compound & space group & case & theory & remark & result & expt. \\
\hline
MgIr4 & I4/m, #87 & (110)-oriented surface, 17.2 Å film & r2SCAN meta-GGA & - & surface energy 3.18 J/m² & - \\
RbInAs & C2/m, #12 & silicon substituting for indium (Si_In), 1 in 12 & r²SCAN+SOC & doubtful: it includes the strain energy of another functional's geometry & substitution energy 1.44 eV & - \\
rhombohedral B13C2 & - & gallium substituting for boron (Ga_B) (next to 5 B and 1 C), 1 in 52 & r2SCAN meta-GGA & - & density of states within about 0.4 eV of the Fermi level 0.167 states/eV per atom & - \\
CaAu3Zn3 & P63/m, #176 & (11-20)-oriented surface, 8.3 Å film & r2SCAN meta-GGA & - & mean distance to the nearest neighbour 2.629 Å; distance between the film's outermost nuclei 8.562 Å; shortest distance between two atoms 2.475 Å & - \\
VNi2Al3 & P4/mmm, #123 & neutral aluminum monovacancy (v_Al) (13-fold site), 24-atom cell & vdW-DF2 & - & density of states within about 0.4 eV of the Fermi level 0.662 states/eV per atom & - \\
Cu6BiO8 & Fm-3m, #225 & neutral oxygen interstitial (O_i), 30-atom cell, from the pure elements & HSE06 hybrid DFT & doubtful: it includes the strain energy of another functional's geometry & formation energy 1.53 eV & - \\
NaCl-type gadolinium monophosphide & - & (001)-oriented surface, 11.3 Å film & DFT (PBEsol) & - & net magnetic moment 3.50 μB per atom & - \\
CdSe & C2 & - & r2SCAN meta-GGA & - & lattice constant a 7.296 Å; lattice constant b 4.213 Å; lattice constant c 9.915 Å; density 6.257 g/cm³; mean distance to the nearest neighbour 2.648 Å; mean distance from Cd to its 4 nearest neighbours 2.698 Å & CdSe (cadmoselite, wurtzite type, P63mc): density = 5.66 g/cm³ (X-ray density) \\
Na2SrCoO4 & I-4, #82 & (100)-oriented surface, 14.2 Å film & r2SCAN meta-GGA & - & surface energy 0.85 J/m² & - \\
NaSbSeS & P2/m, #10 & - & r2SCAN meta-GGA & - & formation energy -0.73 eV per atom & - \\
MgAuIn & F-43m, #216 & (110)-oriented surface, 9.1 Å film & r2SCAN meta-GGA & - & work function 4.13 eV & - \\
HfIrGe & Pnma, #62 & neutral iridium interstitial (Ir_i), 24-atom cell, from the pure elements & SG4 & doubtful: it includes the strain energy of another functional's geometry & formation energy 3.98 eV & - \\
MnCoGe & P-62m, #189 & (10-10)-oriented surface, 21.0 Å film & DFT (PBEsol) & - & density of states within about 0.2 eV of the Fermi level 0.619 states/eV per atom; spin polarisation near the Fermi level -27.58 %; largest spin moment on one atom 3.421 μB & - \\
VSnS2Se2 & P2/m, #10 & - & rev-vdW-DF2 & - & lattice constant a 5.713 Å; lattice constant b 3.480 Å; lattice constant c 6.535 Å; density 5.008 g/cm³; mean distance to the nearest neighbour 2.474 Å; β of the conventional cell 91.39 ° & - \\
Hg2Mo2Ni3Ir & I4mm & - & DFT (PBEsol) & - & density of states within about 0.4 eV of the Fermi level 0.682 states/eV per atom; shear modulus (Hill average) 72.80 GPa; Young's modulus (Hill average) 194.5 GPa; highest zone-centre vibration of the computed cell 248.6 cm⁻¹; energy of mixing from HgMoIr2 and HgMoNi2 in the P4/mmm structure 2.860 meV/atom; Poisson's ratio (Hill average) 0.336 & - \\
calcium zirconium trioxide & Cmcm, #63 & (010)-oriented surface, 10.3 Å film & DFT-LDA & - & ionization potential 3.56 eV & - \\